Si4CGe3 (#160), neutral point defect Vac_Ge (site 2 of 3), 32-atom host supercell
functional: DFT (r2SCAN)
density of states within about 0.4 eV of the Fermi energy: 0.147 states/eV per atom

η2-AlCu, point defect Zn_Cu (site 2 of 3), 20% Zn doping
functional: optB88-vdW
density of states within about 0.4 eV of the Fermi energy: 0.233 states/eV per atom

YCo2B2 (I4/mmm)
functional: DFT-PBE
density of states within about 0.4 eV of the Fermi energy: 0.382 states/eV per atom

C40 VSi2 (#180)
functional: WC
density of states within about 0.4 eV of the Fermi energy: 0.460 states/eV per atom

B3N2P (#156), point defect C_N (site 2 of 2), site fraction 1/8
functional: DFT-PBEsol
density of states within about 0.4 eV of the Fermi energy: 0.043 states/eV per atom

Li3Ag (#225)
functional: WC
density of states within about 0.4 eV of the Fermi energy: 0.372 states/eV per atom

HfZrNbN3 (#44)
functional: r²SCAN+D3(BJ)-ATM
density of states within about 0.4 eV of the Fermi energy: 0.321 states/eV per atom

TiNbRu4Al2 (#123), neutral point defect Vac_Nb, 32-atom host supercell
functional: WC
density of states within about 0.4 eV of the Fermi energy: 0.739 states/eV per atom

Sr4Bi3 (#220), neutral point defect Vac_Sr, 28-atom host supercell
functional: DFT-PBEsol
remark: doubtful
density of states within about 0.4 eV of the Fermi energy: 0.662 states/eV per atom

CeCo2Si2 (I4/mmm), La substituting for Ce, 1 in 5
functional: DFT-PBEsol
density of states within about 0.4 eV of the Fermi energy: 1.256 states/eV per atom

RbKBa6 (#187)
functional: r²SCAN+SOC
density of states within about 0.4 eV of the Fermi energy: 1.534 states/eV per atom

SnSi2 (#139), neutral point defect Sn_Si, 27-atom host supercell
functional: DFT (LDA)
remark: doubtful
density of states within about 0.4 eV of the Fermi energy: 0.426 states/eV per atom

Fe9Co7 (#221)
functional: DFT (LDA)
density of states within about 0.4 eV of the Fermi energy: 0.608 states/eV per atom
spin polarization P close to the Fermi level: -43.84 %
largest on-site spin moment: 2.840 Bohr magnetons

Fe2Co3Ni3 (#47)
functional: DFT-PBE
density of states within about 0.4 eV of the Fermi energy: 0.875 states/eV per atom
spin polarization P close to the Fermi level: -51.81 %
arithmetic mean of the Voigt and Reuss shear moduli: 95.64 GPa
VRH-averaged elastic modulus E: 246.8 GPa
largest on-site spin moment: 2.737 Bohr magnetons

CoCuGa3 (#156)
functional: DFT-PBEsol
density of states within about 0.4 eV of the Fermi energy: 0.342 states/eV per atom

LiAg2Al (#225), neutral point defect Vac_Ag, 32-atom host supercell
functional: DFT-PBE
density of states within about 0.4 eV of the Fermi energy: 0.297 states/eV per atom

TaNbC2 (P-6m2), neutral Ta vacancy, 36-atom cell
functional: DFT-PBE
density of states within about 0.4 eV of the Fermi energy: 0.599 states/eV per atom

Hf3Ti2N5 (#12), point defect O_N (site 1 of 3), site fraction 1/15
functional: DFT-PBE
density of states within about 0.4 eV of the Fermi energy: 0.402 states/eV per atom

MoGeSi (#63), point defect W_Mo, 12.5% W doping
functional: DFT-PBEsol
density of states within about 0.4 eV of the Fermi energy: 0.194 states/eV per atom

ZrTi7N4 (#38), neutral point defect Vac_N (site 1 of 3), 24-atom host supercell
functional: PBEsol+SOC
density of states within about 0.4 eV of the Fermi energy: 0.661 states/eV per atom

BaSrSbVO6 (#216), point defect La_Sr, site fraction 1/4
functional: DFT-PBE
remark: doubtful
density of states within about 0.4 eV of the Fermi energy: 0.367 states/eV per atom
spin polarization P close to the Fermi level: 95.09 %

TiTa3C3 (#160), point defect P_C (site 1 of 3), 8.33% P doping
functional: DFT (r2SCAN)
density of states within about 0.4 eV of the Fermi energy: 0.379 states/eV per atom

InSb (#63)
functional: DFT (r2SCAN)
density of states within about 0.4 eV of the Fermi energy: 0.363 states/eV per atom

HfTi6N7 (#139), point defect S_N (site 3 of 4), 14.3% S doping
functional: DFT-PBEsol
density of states within about 0.4 eV of the Fermi energy: 0.380 states/eV per atom

Ti5Al2C3 MAX phase, neutral point defect Vac_Ti (site 1 of 3), 40-atom host supercell
functional: DFT-PBEsol
density of states within about 0.4 eV of the Fermi energy: 0.399 states/eV per atom

LaRh2B2C (I4/mmm)
functional: DFT-PBE
density of states within about 0.4 eV of the Fermi energy: 0.374 states/eV per atom

MoH (P42/mmc), F substituting for H, 25% F
functional: DFT-PBEsol
density of states within about 0.4 eV of the Fermi energy: 0.514 states/eV per atom

Pt3Hg (#221), point defect Zn_Hg, site fraction 1/8
functional: DFT-PBEsol
density of states within about 0.4 eV of the Fermi energy: 0.857 states/eV per atom

cubic ReO3 (#221), point defect Ta_Re, 25% Ta doping
functional: WC
remark: doubtful
density of states within about 0.4 eV of the Fermi energy: 0.191 states/eV per atom

MoB4 (#71), point defect Cd_B, site fraction 1/20
functional: DFT (r2SCAN)
density of states within about 0.4 eV of the Fermi energy: 0.145 states/eV per atom

hexagonal MgB2, neutral point defect H_i, 24-atom host supercell
functional: DFT-PBE
density of states within about 0.4 eV of the Fermi energy: 0.197 states/eV per atom

antifluorite Ir2P, point defect Au_Ir, site fraction 1/16
functional: optB88-vdW
density of states within about 0.4 eV of the Fermi energy: 0.274 states/eV per atom